Calculated properties

At the r²SCAN+rVV10 level, Sr4Pt (Cmce, no. 64) shows a Sr–Pt nearest-neighbor distance of 2.95 Å.